DFT results

Q: What does LDA give for LaAlSeS in Pm ((001)-plane biaxial strain: -0.8%)?
A: The E(ε) − E(0) is 1.255 meV/atom and the avg. in-plane stress (+ = tension) is -1.118 GPa.

Q: What does r2SCAN+rVV10 give for open-framework silicon (Si24) (applied [010]–[001] shear of +2.25%)?
A: The E(ε) − E(0) is 1.212 meV/atom and the shear stress is 0.799 GPa.